First-principles data

Q: What does DFT (LDA) give for ordered GaP0.75Sb0.25 (Amm2)?
A: The mean atomic volume is 21.8 Å³ per atom.